Simulation summary

Compound  System  Method  Remark  Result
encounter complex for gas-phase conversion of ScBr3 and SiCl(CH3)3 into ScBr2Cl and SiBr(CH3)3 by ligand exchange  S = 0  r²SCAN-D4//ωB97X-D3(BJ)  not checked against measurements  enthalpy change from the free reactants at 298 K -94.9 kJ/mol
clean Mo(110)  band of the Mo-C stretch of C bonded to three Mo, O and W (mixed with the skeletal bend at C bonded to O and W; skeletal bend at W bonded to five C and four Mo; the higher in wavenumber of 2 such; one mode per cell) at the reacting site after the step W(CO)6 → W(CO)5* + CO*, slab model with a cell area of 1.1 nm²  DFT (PBEsol)  not checked against measurements; the product may have lower forms  out-of-plane IR intensity per cell 0.3 km/mol
AlH2Cl(a) → AlHCl(a) + H(a) on the Al-terminated (100) face of NiAl  -  rev-vdW-DF2  this method missed its lab check  energy barrier for the surface reaction from the adsorbed initial state 0.40 eV; TS energy vs. gas-phase reactant -2.26 eV
gaseous InMe2(NMe2)  name: (dimethylamido)dimethylindium  G0W0@ωB97X-D3(BJ)//ωB97X-D3(BJ)  not checked against measurements  BE of occupied level 14 (levels counted from the highest, degeneracies grouped) 23.7 eV; BE of occupied level 15 (levels counted from the highest, degeneracies grouped) 23.8 eV; BE of occupied level 16 (levels counted from the highest, degeneracies grouped) 26.8 eV